Simulation summary

PET-OMat-S (machine-learned potential) gives orthorhombic CrTaO<sub>4</sub> (chromium tantalate) (Cmmm, orthorhombic) (remark: without LO-TO splitting) a maximum zone-center phonon frequency (no LO-TO splitting) of 791 cm-1.
PET-MAD-S 1.6 (machine-learned potential) gives a (11-20) slab of hexagonal MoP (molybdenum phosphide) (P-6m2, hexagonal) (d<sub>slab</sub> = 4.8 Å) a surface energy γ of 2.4 J/m2.
PBEsol gives a (100)-oriented tetragonal Pd1 Pt1 Si1 surface (I-4m2, tetragonal) (d<sub>slab</sub> = 12.1 Å) a surface energy γ of 1.5 J/m2.
HSE06@PBE gives a sheet of Ge4SSeTe2 (Pm) (2 layers) (remark: doubtful) an E<sub>vac</sub> − E<sub>CBM</sub> of 3.8 eV.
PBE+D3(BJ) gives an ultrathin sheet of monoclinic Ge5 P6 Si1 (Cm, monoclinic) (2 layers thick) an E<sub>vac</sub> − E<sub>CBM</sub> of 4.2 eV.
HSE06@PBE predicts that trigonal Al1 Ga1 N2 (P3m1, trigonal) has a calculated smallest direct gap of 3.983 eV.
PBE gives the (100) surface of TiNbSi2 (Immm) (7.1 Å film) a vacuum work function of 4.0 eV.
revPBE+D3(BJ) predicts that zinc-blende GaN (F-43m) has a calculated largest eigenvalue gap in the neighborhood of the Fermi level of 1.888 eV and a calculated HOMO-LUMO gap of 1.888 eV. In experiments on it, the band gap is 3.23 eV (cubic, 300 K).